When the Mg–Zn complex (Mg_Ga–Zn_Ga) in wurtzite GaN (P6_3mc) (charge -1, spin 1/2, about C1 symmetry, nucleus: Ga with 4 N at 1.92 to 1.96 Å, 3.64 Å from the atom with the most spin) is calculated with PBEsol on HSE06 geometries (remark: the isotropic part lacks core polarization), the isotropic hyperfine parameter a(⁶⁹Ga) is -22.5 MHz and the b(⁶⁹Ga) (axial hf term, A∥ = a + 2b) is 0.67 MHz. We ran PBE0-D3(BJ)/SMD//B3LYP-D4 on Ta-N scission by H3PO4 at an oxidized Ta nitride surface (aqueous, cluster model TaO(OH)2-NHTaO(OH)2) (explicit solvation by 3 further H2O, 1 mol dm⁻³ etchant, mechanism in which the metal first coordinates the new ligand) (remark: this method missed its lab check; another path, with a much lower barrier, may be taken instead; rough, as its top isn't a saddle; the metal has fewer neighbors than in many solids, so may react far more easily than its film; the metal may hold too few waters; ωB97M-V's barriers on metals are below measured ones; forms with a further bridge, which can be much lower, were left out) and found that its ΔG‡(25 °C, largest rise from reactants or any earlier minimum) is 38.2 kJ/mol and its decadic logarithm of the Eyring–Polanyi rate per bond in s⁻¹ at 25 °C with etchant at 1 mol dm⁻³ is 6.1. When Cl transfer to the surface (RuCl2(CO)3* → RuCl(CO)3* + Cl*) on the Al-terminated RuAl(100) slab with a preadsorbed H layer of 13.0 atoms nm⁻² (periodic surface cell of 1.07 square nanometres) is calculated with rev-vdW-DF2 (remark: the layer rearranges into a higher form than its reference, and a lower one may exist), the breaking Ru-Cl bond distance at the TS is 3.95 angstrom, the absolute value of the transition-state imaginary frequency, frozen slab is 25 cm^-1, the Bader charge on the adsorbate in the transition state (net) is -2.72 e and the ΔE_ZPE‡ for the forward reaction is -0.03 eV. We ran rev-vdW-DF2 on an ordered monolayer of the carboxylic acid C19H38O2 (R-COOH → RCOO* + ½ H2, R = octadecyl) on bare θ-TaN(0001), ending in Ta (3.84 molecules per nm², 2 per cell) (remark: this kind of calculation missed its lab check; a carboxylate has bent over, and binds through its carbon too; a packing with broken molecules is lower, so the layer may not last) and found that its monolayer height, measured from the uncoated surface's highest atom to the molecules' highest atom with H omitted is 17.7 angstrom. We ran HISS on V_O + S near the interface of a-HfO2 on a-In3GaZn2O8 (0.1 Å into the a-HfO2 from interface 1) (remark: one site in one model; a metastable level in HSE06; the glass itself may hold the carrier; the defect moves or rebonds away from this site; includes a wider rearrangement of the stack; its depth differs with its charge; the same calculation in HSE06 missed its lab check) and found that its (+5/+4) charge transition level above the a-In3GaZn2O8 VBM is 0.76 eV and its (+4/+3) charge transition level above the a-In3GaZn2O8 VBM is 2.84 eV. When an In atom (bonded to 6 O; 3.86 Å from the defect) at interstitial H (charge -1; as a hydroxyl; nearest metals Zn at 2.6 Å, Zn at 2.7 Å, In at 2.7 Å, Ga at 3.0 Å and Zn at 3.2 Å) in amorphous InGaZnO_x (In/Ga/Zn molar ratio 2/1/2) is calculated with HSE06 on r²SCAN geometries (remark: such values missed their lab check, which had only other elements; a learned potential made the glass; it may ionize in a larger cell; metals trap two of the electrons, and in HSE06 such forms are almost never as stable as charge +1; includes a lasting rearrangement of the glass), the QCC C_Q for In-115 is 126 MHz. When a C atom (in C6H18N3Sn; bonded to 3 H and N; one of 6 alike) of reacted Sn(NMe2)4 (split into C6H18N3Sn (on Ni and Si) and C2H6N (on Si)) on bare Pnma-NiSi(010) (shortest cell edge along b) (surface coverage 0.44 nm⁻²) is calculated with PBEsol ΔSCF on r²SCAN+rVV10 geometries (remark: its lab check passed, but had no case like this; the thin slab distorts; the surface is metastable, as it has a lower form; other products may be lower), the binding energy of the C 1s photoemission line (zero at the Fermi level, calibrated using one measured line) is 285.54 eV. When Se at the O position in beta-Ga2O3 (4-fold Ga-coordinated O site, mean distance 2.01 Å, total magnetic moment 0 μB for q = +6 and 1 μB for q = +5) is calculated with r²SCAN (remark: it has rearranged away from the named sites; one charge is never the lowest (negative U); an unsure charge correction; the host also self-traps holes; such barriers missed their lab check, and real ones can be far lower), the classical barrier to hole trapping by the defect in charge state +5, from configuration-coordinate curves is 0.41 eV.